Simulation summary

Zn and Hf co-doped wurtzite AlN (8.33% and 8.33% of cation sites, respectively), (0001) film at +2% biaxial strain, one quasi-random Al40Zn4Hf4N48 cell, single domain by r²SCAN+rVV10 (remark: not checked against measurements) -> piezoelectric constant e33 2.23 C/m², piezoelectric constant e31 -0.54 C/m², piezoelectric constant e15 -0.18 C/m², piezoelectric constant e31,f of a clamped film -1.48 C/m²
clean (-111) surface of monoclinic HfO2, ordered monolayer of the sulfonic acid C12H26O3S (R-SO3H → RSO3* + H*, R = dodecyl, H* on a surface anion) by rev-vdW-DF2 (remark: not checked against measurements; a small difference, which magnifies errors) -> reaction energy per added molecule (on going from 2.29 to 4.58 per nm², negative if favourable) -2.3 eV
polar o-HfO2 with 3.12% of the cations replaced by Ca and 1.56% of the O sites left vacant as compensation, (001) film at -2% biaxial strain, one quasi-random Hf31CaO63 cell, lowest unconstrained path found for polarization reversal in 32 formula units by HSE06 on r²SCAN+rVV10 geometries (remark: not checked against measurements) -> switching barrier 31.8 meV per formula unit
TaPd (P4/nmm), r2SCAN structure by GGA-PBEsol -> mean Fermi velocity 5.66 ×10⁵ m/s
beta-Ga2O3, missing O atom, charge +1, spin 1/2, on the O site with 3 Ga at a mean 1.91 Å, about Cs symmetry, nucleus: O with 3 Ga at 1.84 to 1.96 Å, 3.55 Å from the atom with the most spin, mean of 2 alike by HSE06 hybrid DFT (remark: this charge is never the stable one) -> net p spin on the atom (in its PAW sphere) 0.008 electrons
gas-phase reaction SeH(SH) → Se + H2S by transition-state theory on CCSD(T)//PBE0-D3(BJ) (remark: not checked against measurements; the saddle lies below the separated products; the products need a change of spin) -> log10 of the high-pressure rate constant in s⁻¹ (200 °C) -4.8, log10 of the high-pressure rate constant in s⁻¹ (300 °C) -1.7, log10 of the high-pressure rate constant in s⁻¹ (400 °C) 0.5
oxygen interstitial defect in a-In-Ga-O, In/Ga = 2/1, at a site where it rests at charge 0 as a peroxide ion, with O bonded to Ga at 1.96 Å, Ga at 2.23 Å, and O bonded to Ga at 1.96 Å, In at 2.28 Å by HSE06 (relaxed in HSE06) (remark: a learned potential made the glass; not checked against measurements, and a related check on crystals missed; the RPA puts such levels lower in energy; one site in one model) -> transition level below conduction band (0/-2) 0.77 eV
gas-phase reaction SiMe3(OiPr) → SiHMe3 + Me2CO by r²SCAN-D4//PBE0-D3(BJ) (remark: not checked against measurements) -> activation enthalpy at 298 K (one step) 274.3 kJ/mol
a shorted capacitor of polar (Pca21) Hf0.5Zr0.5O2 (001) between Pt(111) electrodes, 8 cation planes thick, ordered alloy, fcc Pt strained to fit the film, abrupt single-domain model, polarization counted from cubic fluorite, polarized from bottom to top, with one O moved from the film's outermost layer into the electrode at the bottom interface, one per 53 Å², neutral cell by r²SCAN+rVV10 (remark: not checked against measurements; the electrode is strained by up to 5.7%; an electrode reconstructed; an unfinished lab check has two electrodes in the wrong order) -> energy to move that O into the electrode 3.04 eV
clean (110) surface of tungsten, reaction [C4H7O]* + Mo(CO)6 → [C4H7O]Mo(CO)5* + CO at a full inhibitor layer of butanal (bound by butanal → C4H7O* + ½ H2; 4.0 per nm²), 1.48 nm² cell by optB88-vdW//r²SCAN+rVV10 (remark: not checked against measurements) -> reaction energy (from the separated reactants to the adsorbed products) 1.29 eV
unsupported 6-cation-layer ZrO2 (100) slab cleaved from the centrosymmetric orthorhombic Pbcn phase, indexed on a 5.0 × 5.6 × 5.2 Å cell, with 1 H2O taken up on each face per 29 Å² cell by one-shot HSE06 on r²SCAN+rVV10 orbitals and geometries (remark: the same calculation in r2SCAN+rVV10 missed its lab check; the Pbcn crystal isn't quite a minimum) -> surface energy (mean of both faces, relative to the crystal and free H2O at 0 K) 0.9 J/m², energy change from the bare film (per H2O taken up, negative if favorable) -2.120 eV
one added water molecule (whole or as two hydroxyls) in amorphous InGaZnO4 (cooled at 270 K/ps), at a site beside a void where it rests at charge 0 as two hydroxyls, with O bonded to Zn at 2.00 Å, Zn at 2.06 Å, Ga at 2.11 Å, and O bonded to Zn at 2.06 Å, In at 2.11 Å by HSE06 hybrid DFT (remark: a learned potential made the glass; not checked against measurements, and a related check on crystals missed; one site in one model) -> energy as two hydroxyls less that as the whole molecule -0.14 eV
N3≡Si• dangling bond near the Si3N4/Al0.25Ga0.75N polar-face interfaces, 1.0 Å into the amorphous Si3N4 from interface 2, the N face, (000-1), of Al0.25Ga0.75N against Si3N4, total charge 0, reaction: Si• + H2 → Si-H + H by LC-ωPBE (remark: one path at one site in one model; the products have a lower arrangement; not checked against measurements) -> energy of the final state relative to the neutral dangling bond alone and H2 in the gas 0.54 eV
non-crystalline In–Ga–Zn oxide with [In]:[Ga]:[Zn] = 1:3:2, O atom (bonded to 2 Ga and 1 Zn; to 2 Ga and 2 Zn without the defect; 3.30 Å from the defect) at an O vacancy holding one H (charge -1; as H on metal; the missing O was bonded to 3 Ga and 1 Zn; nearest metals Ga at 2.0 Å, Ga at 2.2 Å, Ga at 2.4 Å, Zn at 2.4 Å and Ga at 3.0 Å) by LAK on r²SCAN geometries (remark: such values missed their lab check; a learned potential made the glass; it may ionize in a larger cell; metals trap two of the electrons, and in HSE06 such forms are almost never as stable as charge +1; includes a lasting rearrangement of the glass) -> quadrupole coupling C_Q of ¹⁷O -3.71 MHz
AlN (P63mc), ordered alloy formed by replacing 1 out of every 8 Al atoms with Si, wurtzite structure, neutral Al7SiN8 cell of symmetry P3m1, in shear on (10-10) along [-12-10], other stresses relaxed by r2SCAN meta-GGA -> distance between the Al-N neighbours that the load stretches most (at 17.5% shear strain) 2.056 Å, distance between the Al-N neighbours that the load stretches most (at 21% shear strain) 2.071 Å, distance between the Al-N neighbours that the load stretches most (at 24.5% shear strain) 2.076 Å, distance between the Al-N neighbours that the load stretches most (at 28% shear strain) 2.056 Å
O-covered Ir(111) (0.25 ML, fcc sites, 2×2), C atom (bonded to 4 C) of intact adsorbed dicobalt hexacarbonyl tert-butylacetylene, coverage 0.98 per nm² by r²SCAN+rVV10 (remark: at best metastable, as a reacted form is lower) -> shortest bond length C-C 1.52 Å, longest bond length C-C 1.54 Å, height above the adsorbate-free surface's top heavy atom 2.9 Å
bare TiN(100) compared with a-Si3N4 terminated by 4.3 NH2 and 4.3 NH groups per nm², initial uptake of bis(ethylcyclopentadienyl)ruthenium after the inhibitor butanethiol (100 Pa; a full layer wherever it stays), precursor at 10 Pa by transition-state theory on r²SCAN+rVV10 (no better than guessing on published processes) (remark: this method missed its lab check on sticking probabilities; first steps on ideal surfaces, not a film's selectivity; one patch of a glass that a learned potential made; the slab has a lower form; this approach missed its lab check on selectivity; uptake on Si3N4 is rough; uptake on TiN(100) is rough) -> log10 of the uptake rate on TiN(100) over that on Si3N4 (150 °C) -24.7, log10 of the uptake rate on TiN(100) over that on Si3N4 (250 °C) -19.9, log10 of the uptake rate on TiN(100) over that on Si3N4 (350 °C) -16.6
perovskite polymorph of CaTiO3, (001) film at 0% biaxial strain, space group Pnma by r²SCAN+rVV10 (remark: not checked against measurements) -> mean bond length of Ca 2.463 Å, shortest bond of Ca 2.330 Å, effective coordination number of Ca 7.7, largest displacement of Ca from its ideal site 0.23 Å, mean bond length of Ti 1.954 Å, shortest bond of Ti 1.951 Å
Ti at the Rh/TaN coincidence phase boundary, (111) plane of Rh against the Ta-terminated (0001) plane of WC-type TaN, one solute atom per 1.00 nm², matched at 16:13 surface cells, rotated by 13.9°, TaN strained by 1.5% and 1.5% by r2SCAN meta-GGA (remark: this method missed its lab check; an idealized interface, with no sites tried inside the TaN; the host has moments that may be an artifact; the conductor would break within itself first) -> Rice-Wang change in the work of separation per solute atom (negative if embrittling) (solute on the Rh fracture surface) -0.49 eV, change in the work of separation per area (solute on the Rh fracture surface) -0.08 J/m²
4H-SiC (P63mc), O on C's site next to a vacancy of Si, 4H polytype, charge +1, spin 3/2, on the hexagonal site of C and the quasi-cubic site of Si, about Cs symmetry, nucleus: C with 4 Si at 1.88 to 1.90 Å, 2.9 Å from the atom with the most spin, mean of 3 alike by r²SCAN on HSE06 geometries (remark: a state with opposed spins is lower; not HSE06's ground state; in a test radical the isotropic part was over 25% off the all-electron value) -> isotropic ¹³C hyperfine coupling a 8.06 MHz, axial ¹³C hyperfine coupling b (A∥ = a + 2b) 1.85 MHz
(10-14) NiCl2 with one additional NiCl2 unit, reaction Ni* + 2 Cl* + Hhfac(g) → NiCl(hfac)(g) + HCl(g) at the added Ni atom (originally bonded to 4 Cl), 1.44 nm² cell by rev-vdW-DF2//r²SCAN+rVV10 (remark: r2SCAN+rVV10 missed its lab check on which materials etch) -> overall reaction energy per atom removed 0.94 eV
CH3 adlayer on the Al/Ni-terminated NiAl(110) surface, 0.94 nm² cell by rev-vdW-DF2 (remark: the surface itself rearranges; at best metastable in rev-vdW-DF2; a forced packing, past saturation) -> work function (12.8 per nm²) 4.35 eV, mean Bader charge per adsorbate (12.8 per nm²) -0.60 e
the reaction Ru(EtCp)2(g) + Al(C2H5)3(g) → RuAl(s) + 2 cyclo[C(CHCH3)CHCHCHCH](g) + 3/2 C2H4(g) + 3/2 C2H6(g) + H2(g) by ωB97M(2) with measured sublimation enthalpies and rev-vdW-DF2's formation energy of the solid (remark: the same calculation in ωB97M-V missed its lab check) -> reaction enthalpy at 298 K 2.26 eV
adsorbed SiCl2CH3 on silicon-terminated MoSi2(10-11) (hexagonal polymorph) by r²SCAN+rVV10//rev-vdW-DF2 (remark: the same calculation in rev-vdW-DF2 missed its lab check) -> formation energy (against CH4(g), SiH4(g), HCl(g) and H2(g)) -2.32 eV
non-crystalline In–Ga–Zn oxide with [In]:[Ga]:[Zn] = 3:1:2, In atom (bonded to 5 O; 2.65 Å from the defect) at interstitial H (charge +1; as a hydroxyl; nearest metals In at 2.6 Å, In at 2.7 Å, Ga at 2.9 Å, In at 3.0 Å and Ga at 3.1 Å) by r2SCAN meta-GGA (remark: not checked against measurements; a learned potential made the glass; without the cell's charged background, about 0.2 eV higher per unit of positive charge; with the core hole its sign may differ) -> initial-state In 1s binding-energy shift (relative to its element's mean in the defect-free film) 0.07 eV, initial-state In 1s binding-energy shift (relative to the same atom without the defect) 0.31 eV
orthorhombic Hf5Rh2In4 (Pbam), r2SCAN structure, axes c < a < b by r²SCAN + Boltzmann transport with a constant mean free path (remark: not checked against measurements) -> transverse orbital magnetoresistance Δρ/ρ (averaged over three axes, with field times mean free path at 100 T nm) 5.0 %, transverse orbital magnetoresistance Δρ/ρ (averaged over three axes, with field times mean free path at 1000 T nm) 120 %, longitudinal orbital magnetoresistance Δρ/ρ (averaged over three axes, with field times mean free path at 100 T nm) 1.7 %, longitudinal orbital magnetoresistance Δρ/ρ (averaged over three axes, with field times mean free path at 1000 T nm) 20 %
near-interfacial oxygen vacancy in the Al2O3/Si(001) system, 3.8 Å into the amorphous Al2O3 from interface 2, the lower (001) face of Si against Al2O3, at a site bonded to 3 Al, Fermi level at the VBM of Si, against O2 molecules by HISS (remark: one site in one model; includes a wider rearrangement of the stack; not converged with the cell's size; an unsure charge correction; a lower structure may be missing; not checked against measurements) -> formation energy (charge +2) 5.15 eV
amorphous In-Ga-Zn oxide (In:Ga:Zn = 4:1:1), O atom (of a hydroxyl; neighbours In at 2.19 Å (which has 6 O), In at 2.20 Å (6 O); H at 0.983 Å; 0.98 Å from the defect) at interstitial H (charge +1; as a hydroxyl; nearest metals In at 2.4 Å, In at 2.8 Å, In at 2.8 Å, In at 2.9 Å and Ga at 3.0 Å), 1 eV broadening, energy scale calibrated to ZnO's measured peak by r²SCAN with half a core hole (remark: not checked against measurements; a learned potential made the glass) -> peak cross-section of the O K-edge absorption (1st of 2 peaks) 0.70 Mb, peak cross-section of the O K-edge absorption (2nd of 2 peaks) 1.28 Mb
Co single atom on defective free-standing 1H-WS2 monolayer with a four-atom vacancy (1 W + 3 neighbouring S) cut from the upper side by r²SCAN+rVV10 (remark: not checked against measurements; leaving the opening costs more) -> barrier to pass through the sheet from where it lands (from above) 0.02 eV, barrier to pass through the sheet from where it lands (from below) 0.04 eV
Ta (Im-3m) by r2SCAN meta-GGA (remark: not checked against measurements) -> bulk ballistic conductance per area at 300 K (along [001]) 1.76 ×10¹⁵ S/m²
gaseous CH2CHO, name: vinoxy radical by ωB97M-V//ωB97X-D3(BJ) -> C 2p share of the extra electron's orbital in the relaxed anion 65 %, O 2p share of the extra electron's orbital in the relaxed anion 33 %, root-mean-square radius of the extra electron's orbital in the relaxed anion 1.6 Å
a-SiO2 (4.1 OH/nm²), C atom (in a molecule with no bond to the surface; bonded to 3 H and N; one of 2 alike) of intact adsorbed HNMe2, coverage 0.69 per nm² by PBEsol ΔSCF on r²SCAN+rVV10 geometries (remark: not checked against measurements; one small patch, and a learned potential made the glass; the surface is metastable, as it has a lower form; at best metastable, as a reacted form is lower) -> core-level C 1s binding-energy shift (relative to C bonded to 3 H and N in gaseous HNMe2) -0.01 eV